GGA-PBEsol run on BiCuO2 [P63/mmc] finished: energy at which optical absorption first reaches 10 per micrometre = 2.039 eV, optical reflectance for 589 nm light = 29.82 %, refractive index n (λ = 589 nm) = 3.291, extinction coefficient κ (λ = 589 nm) = 0.587, refractive index n (λ = 193 nm) = 1.385, extinction coefficient κ (λ = 193 nm) = 1.593
GGA-PBEsol run on Cu2AgAu [P2/m] finished: near-Fermi-level density of states (DOS, window half-width ≈ 0.2 eV) = 0.304 states/eV per atom, average band velocity magnitude at EF = 10.21 10⁵ m/s, Voigt–Reuss–Hill shear modulus = 41.89 GPa, Young's modulus (Voigt–Reuss–Hill average) = 115.2 GPa, Poisson's ratio (Voigt–Reuss–Hill average) = 0.374, longitudinal wave velocity of the polycrystalline aggregate = 4.085 km/s
SevenNet-l3i5 (machine-learned potential) run on SnSi3 [Cmcm], -2.25% biaxial strain in the (100) plane finished: atomic volume = 23.1 Å^3/atom
HSE run on CsNa2Bi [Pmmn], -1.5% uniaxial strain along [010] finished: largest Na–ligand distance in the first coordination shell = 3.290 Å